Crystal, System, Method, Remark, "Lower-bound log₁₀ uptake-rate ratio, oxidised Mo/SiO₂, at 150 °C", Upper end of the estimated range of log10 of the oxidized Mo to SiO₂ uptake rate ratio at 150 °C
non-crystalline MoO₃ bearing 4.1 surface OH per nm² as a stand-in for the native oxide of Mo metal in comparison with non-crystalline SiO₂ bearing 4.1 surface OH per nm², "initial uptake of bis(acetylacetonato)dicarbonylruthenium with no inhibitor, at 10 Pa precursor", transition-state theory on HSE06-D3(BJ)//r2SCAN+rVV10 (no better than guessing on published processes), "r2SCAN+rVV10 missed its lab check on sticking probabilities; first steps on ideal surfaces, not a film's selectivity; one patch of a glass that a learned potential made; the limits are for a further step that takes 1 s or no time; the slab has a lower form; this approach missed its lab check on selectivity; uptake on SiO2 is rough; uptake on oxidised Mo is rough", -1.9, 5.0